Simulation summary

formula, symmetry, system, functional, remark, result
rutile germanium(IV) oxide, "P4₂/mnm, No. 136", "As_Ge-Hᵢ, charge +1, spin 1/2, about C1 symmetry, nucleus: As with 6 O at 1.80 to 2.21 Å, part of the defect and with the most spin", DD-PBE0 on HSE06 geometries, this charge is never the stable one, ⁷⁵As NQCC -49.1 MHz; atomic spin population (Voronoi partitioning) 0.317 electrons
W-site Pt in amorphous Ru₄₆W₂₈N₂₆, -, mean over sites, PBEsol on r2SCAN geometries, not checked against measurements; a learned potential made the glass; only 2 sites gave a value; sites were chosen for an easy hop of the host's atom, binding energy to a neighboring W vacancy (positive = attractive) -0.04 eV; migration energy for exchange with a neighbouring W vacancy 1.21 eV; excess activation energy of vacancy-mediated hopping over W's own (hop barrier difference less vacancy binding) -0.05 eV